Simulation summary

| compound | symmetry | theory | result |
|---|---|---|---|
| Ag2Mg3Br8 | C2/m, monoclinic | r²SCAN+rVV10 | me* (DOS) 0.33 m0; effective density of states at the conduction band edge at 300 K 4.9e+18 per cm³; gap to the next-higher conduction band 1.18 eV; valence-band hole effective mass 2.2 m0; density of states effective mass of holes 4.5 m0; 300 K effective density of valence-band states NV 2.4e+20 per cm³ |
| Nb2S9 | P-1, triclinic | r²SCAN+rVV10 | me* (DOS) 3.4 m0; effective density of states at the conduction band edge at 300 K 1.5e+20 per cm³; gap to the next-higher conduction band 0.05 eV; valence-band hole effective mass 3.7 m0; density of states effective mass of holes 3.3 m0; 300 K effective density of valence-band states NV 1.5e+20 per cm³ |
| K3Mg2VF9 | P-3m1, trigonal | r²SCAN+U | me* (DOS) 0.33 m0; effective density of states at the conduction band edge at 300 K 4.8e+18 per cm³; splitting between the lowest CB and the next like-spin CB 1.00 eV; energy separation to the opposite-spin conduction band minimum 0.18 eV; valence-band hole effective mass 42 m0; density of states effective mass of holes 36 m0 |
| LaGaSe3 | C2/m, monoclinic | r²SCAN+rVV10 | me* (DOS) 0.91 m0; effective density of states at the conduction band edge at 300 K 2.2e+19 per cm³; gap to the next-higher conduction band 0.14 eV; valence-band hole effective mass 0.79 m0; density of states effective mass of holes 0.83 m0; 300 K effective density of valence-band states NV 1.9e+19 per cm³ |
| ZnAl4O7 | C2/c, monoclinic | DFT-r2SCAN | me* (DOS) 0.42 m0; effective density of states at the conduction band edge at 300 K 6.7e+18 per cm³; gap to the next-higher conduction band 2.77 eV; valence-band hole effective mass 12 m0; density of states effective mass of holes 18 m0; 300 K effective density of valence-band states NV 2e+21 per cm³ |
| MgNiMn3O8 | R-3m, rhombohedral | r²SCAN+U | me* (DOS) 2.5 m0; effective density of states at the conduction band edge at 300 K 1e+20 per cm³; splitting between the lowest CB and the next like-spin CB 0.03 eV; energy separation to the opposite-spin conduction band minimum 0.54 eV; valence-band hole effective mass 2.4 m0; density of states effective mass of holes 4.0 m0 |
| K2NiSe2 | Immm | r²SCAN+rVV10 | me* (DOS) 3.3 m0; effective density of states at the conduction band edge at 300 K 1.5e+20 per cm³; gap to the next-higher conduction band 2.48 eV; valence-band hole effective mass 2.8 m0; density of states effective mass of holes 5.6 m0; 300 K effective density of valence-band states NV 3.3e+20 per cm³ |
| NaAuS | Ccce, orthorhombic | DFT-r2SCAN | me* (DOS) 0.69 m0; effective density of states at the conduction band edge at 300 K 1.4e+19 per cm³; gap to the next-higher conduction band 0.13 eV; valence-band hole effective mass 2.9 m0; density of states effective mass of holes 4.6 m0; 300 K effective density of valence-band states NV 2.5e+20 per cm³ |
| Li2HfTiRh2Ge2 | P-4m2, tetragonal | DFT-r2SCAN | me* (DOS) 0.95 m0; effective density of states at the conduction band edge at 300 K 2.3e+19 per cm³; gap to the next-higher conduction band 0.17 eV; valence-band hole effective mass 0.97 m0; density of states effective mass of holes 2.0 m0; 300 K effective density of valence-band states NV 6.9e+19 per cm³ |
| Rb2BiNpS4 | P2/m, monoclinic | r²SCAN+rVV10 | me* (DOS) 0.74 m0; effective density of states at the conduction band edge at 300 K 1.6e+19 per cm³; splitting between the lowest CB and the next like-spin CB 0.07 eV; valence-band hole effective mass 12 m0; density of states effective mass of holes 9.5 m0; 300 K effective density of valence-band states NV 7.4e+20 per cm³ |
| CsAgCu2Br4 | I222, orthorhombic | r²SCAN+rVV10 | me* (DOS) 0.49 m0; effective density of states at the conduction band edge at 300 K 8.5e+18 per cm³; gap to the next-higher conduction band 1.28 eV; valence-band hole effective mass 2.0 m0; density of states effective mass of holes 2.0 m0; 300 K effective density of valence-band states NV 6.9e+19 per cm³ |
| GaAlSe2 | I4/mcm | DFT-r2SCAN | me* (DOS) 0.33 m0; effective density of states at the conduction band edge at 300 K 4.8e+18 per cm³; gap to the next-higher conduction band 2.60 eV; valence-band hole effective mass 0.45 m0; density of states effective mass of holes 0.87 m0; 300 K effective density of valence-band states NV 2e+19 per cm³ |
| Na2RhF6 | P42/mnm | DFT-r2SCAN | me* (DOS) 27 m0; effective density of states at the conduction band edge at 300 K 3.5e+21 per cm³; splitting between the lowest CB and the next like-spin CB 0.00 eV; density of states effective mass of holes 25 m0; 300 K effective density of valence-band states NV 3.1e+21 per cm³; ΔE to next VB (same spin) 0.00 eV |
| ScZrV2O6 | P1, triclinic | r²SCAN+U | me* (DOS) 29 m0; effective density of states at the conduction band edge at 300 K 3.9e+21 per cm³; splitting between the lowest CB and the next like-spin CB 0.88 eV; valence-band hole effective mass 10 m0; density of states effective mass of holes 9.8 m0; 300 K effective density of valence-band states NV 7.7e+20 per cm³ |
| ZnVP2O7 | P-1 | r²SCAN+U | me* (DOS) 0.33 m0; effective density of states at the conduction band edge at 300 K 4.8e+18 per cm³; splitting between the lowest CB and the next like-spin CB 1.53 eV; energy separation to the opposite-spin conduction band minimum 0.10 eV; valence-band hole effective mass 29 m0; density of states effective mass of holes 14 m0 |
| C17H17NO5 | P-1, triclinic | r²SCAN+rVV10 | me* (DOS) 5.6 m0; effective density of states at the conduction band edge at 300 K 3.3e+20 per cm³; gap to the next-higher conduction band 0.23 eV; density of states effective mass of holes 15 m0; 300 K effective density of valence-band states NV 1.4e+21 per cm³; ΔE(VB1–VB2) 0.00 eV |
| MgSc2S4 | Pnma, orthorhombic | DFT-r2SCAN | me* (DOS) 1.6 m0; effective density of states at the conduction band edge at 300 K 5e+19 per cm³; gap to the next-higher conduction band 0.00 eV; valence-band hole effective mass 0.60 m0; density of states effective mass of holes 0.65 m0; 300 K effective density of valence-band states NV 1.3e+19 per cm³ |
| Ba3CdPtO6 | R-3c, rhombohedral | DFT-r2SCAN | me* (DOS) 2.5 m0; effective density of states at the conduction band edge at 300 K 1e+20 per cm³; gap to the next-higher conduction band 0.00 eV; valence-band hole effective mass 2.5 m0; density of states effective mass of holes 5.3 m0; 300 K effective density of valence-band states NV 3.1e+20 per cm³ |
| Ag2MgO4 | I41/a | DFT-r2SCAN | me* (DOS) 2.1 m0; effective density of states at the conduction band edge at 300 K 7.4e+19 per cm³; gap to the next-higher conduction band 0.69 eV; valence-band hole effective mass 5.6 m0; density of states effective mass of holes 12 m0; 300 K effective density of valence-band states NV 1.1e+21 per cm³ |
| NaAgCu2F8 | I-4, tetragonal | DFT-r2SCAN | me* (DOS) 21 m0; effective density of states at the conduction band edge at 300 K 2.4e+21 per cm³; gap to the next-higher conduction band 0.03 eV; valence-band hole effective mass 2.4 m0; density of states effective mass of holes 16 m0; 300 K effective density of valence-band states NV 1.6e+21 per cm³ |
| YB5O9 | P21/c, monoclinic | DFT-r2SCAN | me* (DOS) 4.4 m0; effective density of states at the conduction band edge at 300 K 2.4e+20 per cm³; gap to the next-higher conduction band 0.00 eV; valence-band hole effective mass 7.1 m0; density of states effective mass of holes 9.3 m0; 300 K effective density of valence-band states NV 7.1e+20 per cm³ |
| K5AgSb2 | R-3m, rhombohedral | r²SCAN+rVV10 | me* (DOS) 0.22 m0; effective density of states at the conduction band edge at 300 K 2.5e+18 per cm³; gap to the next-higher conduction band 1.51 eV; valence-band hole effective mass 2.7 m0; density of states effective mass of holes 7.2 m0; 300 K effective density of valence-band states NV 4.8e+20 per cm³ |
| C15H10ClNO4S | P-1, triclinic | r²SCAN+rVV10 | me* (DOS) 2.9 m0; effective density of states at the conduction band edge at 300 K 1.2e+20 per cm³; gap to the next-higher conduction band 0.05 eV; valence-band hole effective mass 13 m0; density of states effective mass of holes 9.3 m0; 300 K effective density of valence-band states NV 7.1e+20 per cm³ |
| GaCrF4 | C2/c, monoclinic | r²SCAN+U | me* (DOS) 3.6 m0; effective density of states at the conduction band edge at 300 K 1.7e+20 per cm³; splitting between the lowest CB and the next like-spin CB 0.40 eV; valence-band hole effective mass 1.8 m0; density of states effective mass of holes 3.8 m0; 300 K effective density of valence-band states NV 1.8e+20 per cm³ |
| Ca4Al6O12(SO4) | I-4, tetragonal | DFT-r2SCAN | me* (DOS) 0.51 m0; effective density of states at the conduction band edge at 300 K 9.3e+18 per cm³; gap to the next-higher conduction band 2.14 eV; valence-band hole effective mass 14 m0; density of states effective mass of holes 15 m0; 300 K effective density of valence-band states NV 1.4e+21 per cm³ |
| Ca2FeN2 | Pnma | DFT-r2SCAN | me* (DOS) 4.2 m0; effective density of states at the conduction band edge at 300 K 2.1e+20 per cm³; splitting between the lowest CB and the next like-spin CB 0.00 eV; valence-band hole effective mass 1.5 m0; density of states effective mass of holes 5.0 m0; 300 K effective density of valence-band states NV 2.8e+20 per cm³ |
| KTbHgBr6 | P-31c, trigonal | r²SCAN+rVV10 | me* (DOS) 1.1 m0; effective density of states at the conduction band edge at 300 K 3.1e+19 per cm³; gap to the next-higher conduction band 0.00 eV; valence-band hole effective mass 7.4 m0; density of states effective mass of holes 14 m0; 300 K effective density of valence-band states NV 1.3e+21 per cm³ |
| NaMnF3 | R3c, rhombohedral | r²SCAN+U | me* (DOS) 0.55 m0; effective density of states at the conduction band edge at 300 K 1e+19 per cm³; splitting between the lowest CB and the next like-spin CB 1.86 eV; valence-band hole effective mass 34 m0; density of states effective mass of holes 35 m0; 300 K effective density of valence-band states NV 5.2e+21 per cm³ |
| Ca5Ge2N6 | C2/m, monoclinic | DFT-r2SCAN | me* (DOS) 0.35 m0; effective density of states at the conduction band edge at 300 K 5.1e+18 per cm³; gap to the next-higher conduction band 0.75 eV; valence-band hole effective mass 2.2 m0; density of states effective mass of holes 3.6 m0; 300 K effective density of valence-band states NV 1.7e+20 per cm³ |
| Ba3Al2As4 | Pnma | r²SCAN+rVV10 | me* (DOS) 1.5 m0; effective density of states at the conduction band edge at 300 K 4.7e+19 per cm³; gap to the next-higher conduction band 0.00 eV; valence-band hole effective mass 1.3 m0; density of states effective mass of holes 1.5 m0; 300 K effective density of valence-band states NV 4.7e+19 per cm³ |
| TiGeMoO6 | P-31c, trigonal | r²SCAN+U | me* (DOS) 5.5 m0; effective density of states at the conduction band edge at 300 K 3.2e+20 per cm³; splitting between the lowest CB and the next like-spin CB 0.00 eV; valence-band hole effective mass 2.6 m0; density of states effective mass of holes 4.1 m0; 300 K effective density of valence-band states NV 2.1e+20 per cm³ |
| C16H14Cl2N2 | P-1 | r²SCAN+rVV10 | me* (DOS) 4.5 m0; effective density of states at the conduction band edge at 300 K 2.4e+20 per cm³; gap to the next-higher conduction band 0.02 eV; valence-band hole effective mass 12 m0; density of states effective mass of holes 12 m0; 300 K effective density of valence-band states NV 1.1e+21 per cm³ |